Calculated properties

At the vdW-DF-cx level, a Sb atom occupying a Pb lattice site in Pb2Ti3O8 (P-1, No. 2) (1 in 4) (remark: doubtful: it includes the strain energy of another functional's geometry) shows a substitution energy of 1.83 eV. According to SevenNet-l3i5 (machine-learned potential), a Fe atom occupying a Co lattice site in VCoPt2 (P4/mmm, No. 123) (1 in 8) has a substitution energy of 0.06 eV. At the r2SCAN+rVV10 level, P substituting for Se (site 2 of 6) in In3AlSe6 (Cm) (1 in 18) shows a substitution energy of 2.28 eV. At the DFT (LDA) level, a Tl atom occupying a Hg lattice site in AgHg2GaSe4 (I-42m, No. 121) (1 in 8) (remark: doubtful: it includes the strain energy of another functional's geometry) shows a substitution energy of 0.32 eV. At the DFT-PBEsol level, Ge substituting for Sb (site 4 of 4) in In5GaAs2Sb4 (Pm) (1 in 8) shows a substitution energy of 0.32 eV. According to DFT (r2SCAN), P substituting for Sb in Zr4Bi2Sb (I-42d) (1 in 4) has a substitution energy of -0.96 eV. According to MACE-MPA-0+D3(BJ) (machine-learned potential), a Ge atom occupying a Si lattice site in MgSnSi2O7 (C2, No. 5) (1 in 6) has a substitution energy of 3.41 eV. According to DFT-PBEsol, a Sb atom occupying a Si lattice site in BaCa2MgSi2O8 (P-3, No. 147) (1 in 6) has a substitution energy of 6.84 eV.